Simulation summary

| compound | space group | case | theory | result |
|---|---|---|---|---|
| cubic Sr2ZrTaO6 | Fm-3m | - | v2-sregTM | density of states within about 0.2 eV of the Fermi level 0.199 states/eV per atom |
| cubic WNi7 | Fm-3m | +2.4% uniaxial strain parallel to [111] | PBEsol | volume 11.1 Å³/atom |